DFT results

## Cs2 H9 Mg3 Rb1 (No. 166), -1% uniaxial strain along [11-20]
SG4 results
calculated band gap: 2.65 eV

## dizirconium silicide (No. 140), -0.8% biaxial strain in the (001) plane
r2SCAN results
lowest optical phonon at the zone centre (negative if imaginary): 148.2 cm⁻¹

## Al3 P1 Sb2 (No. 156)
r2SCAN results
formation energy: -0.34 eV/atom

## ZrPS (P4/nmm)
r2SCAN results
calculated band gap: 0.00 eV

## magnesite (magnesium carbonate), -4.5% uniaxial strain along [1-100], other dimensions held
r2SCAN results
calculated smallest direct gap: 6.185 eV

## Pd1 Ta1 (No. 129)
PBEsol results
phonon-limited resistivity at 300 K: 15.7 μΩ cm

## Cs1 Gd1 S2 (No. 194)
PBEsol results
largest spin moment on one atom: 6.892 μB

## Ge1 O14 Sc4 Si3 (No. 6)
r2SCAN results
remark: doubtful
hole mass (harmonic mean over directions): 2.544 m_e

## C3 Nb5 W1 (No. 156)
r2SCAN results
resistivity from phonons at 300 K (in the basal plane): 23.35 μΩ cm
resistivity from phonons at 300 K (along c): 19.34 μΩ cm
electron-phonon coupling constant λ: 0.265
electrons' mean free path at 300 K: 10.44 nm

## H6 In1 Li1 Ru1 (No. 149)
DD-PBE0 results
calculated band gap: 3.29 eV

## iron(III) tantalate (No. 119), -3.6% biaxial strain in the (001) plane
PBEsol+U results
calculated band gap: 2.01 eV

## Cu2AgZn (P4/mmm)
HSE03 results
calculated band gap: 0.00 eV